Q: What does DFT (LDA) give for neutral Va_In in ordered In0.5Ga0.5Se in P-6m2 (32-atom supercell, referenced to the pure elements) (remark: doubtful: it includes the strain energy of another functional's geometry)?
A: The formation energy is 2.55 eV.

Q: What does PBEsol+U give for Sr2TiZrO6 in P4/mcc?
A: The volume is 12.9 Å³/atom.

Task: estimate the PW91 result for the Cu3Au-type Ni3Mn (1 1 1) surface (8.1 Å thick layer) (remark: doubtful: it includes the strain energy of another functional's geometry).
Answer: surface energy 2.36 J/m2

Q: What does DFT (r2SCAN) give for Cd2 S3 Te1 Zn2 in P3m1?
A: The lattice constant a is 4.077 Å and the lattice constant c is 13.66 Å.

Task: estimate the DFT (PBE) result for the Ba6 Ge1 I4 Si1 (0 1 0) surface in Fdd2 (10.7 Å thick layer).
Answer: ionization potential 2.63 eV

Q: What does PBE+D3(BJ) give for a sheet of ScSbSe2Te in R3m (2 layers)?
A: The cleavage energy is 0.73 J/m2.

Task: estimate the PET-OMat-S (machine-learned potential) result for Ge2 Ni3 Pd3 Si1 in Pm.
Answer: bulk modulus 160 GPa

Task: estimate the DFT (PBE) result for the ordered Sn0.2Ge0.8 (1 0 0) surface in C2/m (18.2 Å thick hydrogen-passivated film).
Answer: distance between the film's outermost nuclei other than H 17.11 Å and shortest distance between two atoms other than H 2.444 Å

Task: estimate the r²SCAN+SOC result for the (10-10) surface of TiTaN2 in P-3m1 (5.1 Å film).
Answer: density of states within about 0.2 eV of the Fermi level 0.654 states/eV per atom

Q: What does DFT (PBE) give for the As2 Ni1 O6 (11-20) surface in P-31m (4.9 Å thick layer)?
A: The magnetic moment is 0.22 μB/atom.

Q: What does PBE+D3(BJ) give for Si_P in As2 In3 P1 in P3m1 (1/4 substitution) (remark: doubtful)?
A: The net spin moment of the cell is 0.439 μB and the largest spin moment on one atom is 0.035 μB.

Task: estimate the SCAN result for a (10-10) film of CdSe (about 8 Å thick, with S for the outermost Se).
Answer: theoretical band gap 1.81 eV